Simulation summary

compound & symmetry & theory & density [g/cm³] & energy above competing phases [meV/atom] & cohesive energy [eV/atom] & states at Fermi level [per eV per atom] \\
\hline
Y5Pb3 & No. 193 & r2SCAN+rVV10 & 7.62 & -78 & 4.64 & 0.51 \\